Calculated properties

According to HSE06+BSE, KNaS in P63/mmc has a refractive index at 589 nm with excitons of 2.274.